Crystal & Space group & System & Method & Result \\
\hline
Pd$_7$Cu$_5$(100) slab & C2/m, monoclinic & 3.6-Å-thick slab & r2SCAN & surface energy 1.8 J/m^2 \\
InGaTe$_3$(010) slab & Cc, monoclinic & 19.2-Å-thick slab & HSE06 & ionization potential (IP) 5.7 eV \\